DFT results

crystal	space group	functional	bulk modulus [GPa]
TaNbMo2	C2/m, no. 12	PET-OMat-S (machine-learned potential)	216
PtPdGe2	P21/m, no. 11	PET-OMat-S (machine-learned potential)	132